DFT results

c-BN, B-site Co (Co_{B}), charge 0, spin 1, about Cs symmetry, nucleus: B with 4 N at 1.55 to 1.58 Å, 2.58 Å from the atom with the most spin, mean of 2 alike
functional: HSE06
remark: in a test radical the isotropic part was over 25% off the all-electron value
smallest-magnitude principal value of the ¹¹B hyperfine tensor: -0.55 MHz
principal ¹¹B hyperfine coupling constant with the second-largest absolute value: -0.79 MHz
¹¹B hyperfine tensor eigenvalue of largest magnitude: 3.20 MHz
part of the ¹¹B hyperfine constant a_iso due to core-electron spin polarization: 0.09 MHz